{"compound": "a-SiO2 (F coverage: 4.1 nm⁻²)", "system": "full inhibitor layer of aniline (bound by aniline + F* → C6H6N* + HF), 1.45 nm² supercell, coverage of 3.4 molecules/nm²", "method": "r2SCAN+rVV10", "remark": "one patch of a glass that a learned potential made; the full layer is unfavourable at 200 °C and 100 Pa; the slab has a lower form; this layer may not form", "average N-Si bond length to the surface [Å]": 1.70, "average Bader charge on each molecule's largest adsorbed fragment [e]": -0.78, "change in the cell's dipole moment from the uninhibited surface (positive if its positive end points outward) [e Å]": 0.67}
{"compound": "Si(100)-(2×1) with two H per dimer, one on each dimer atom", "system": "full inhibitor layer of aniline (bound by aniline → C6H6N* + H*, opening a bond of the surface), 1.18 nm² supercell, coverage of 3.4 molecules/nm²", "method": "r2SCAN+rVV10", "remark": "this layer may not form", "average N-Si bond length to the surface [Å]": 1.75, "average Bader charge on each molecule's largest adsorbed fragment [e]": -0.78, "change in the cell's dipole moment from the uninhibited surface (positive if its positive end points outward) [e Å]": 0.09}